Simulation summary

[r²SCAN+rVV10 with HSE06 band edges] P6/mmm LaGa2(0001) on Fd-3m C(111) (remark: this method failed a lab check: a barrier's change between two metals on one substrate): n-SBH = 3.56 eV, p-SBH = 1.75 eV
[r²SCAN+rVV10] Bi(0001)/cubic perovskite-structured SrVO₃(110) stack: reversible work per unit area to separate the interface into two free surfaces = 0.38 J/m2, metal–substrate work of adhesion Wa (not exceeding 2σ_metal) = 0.38 J/m2, Young contact angle θY = 77 degrees, separation between the metal and substrate slabs = 2.42 Å
[r²SCAN] Ti₂Y₂O₇ on a Ge substrate (remark: a learned potential made the glass; this method failed its lab check): insulator density = 4.333 g/cm^3, electronic contribution to the insulator's dielectric constant = 4.188
[r²SCAN with HSE06 band edges] Ir₂Si deposited on Cd₂SeTe(110) (remark: this method failed its lab check): n-SBH = 0.03 eV, p-SBH = 1.07 eV